Computed values

Q: What does r2SCAN give for VMo2Si6 (space group C222)?
A: The mean Bader charge (V) is 0.90 e, the mean Bader charge (Mo) is 0.19 e and the mean Bader charge (Si) is -0.21 e.

Q: What does r2SCAN give for Pd2PtGa (space group P4/mbm)?
A: The mean Bader charge (Pd) is -0.14 e, the mean Bader charge (Pt) is -0.54 e and the mean Bader charge (Ga) is 0.83 e.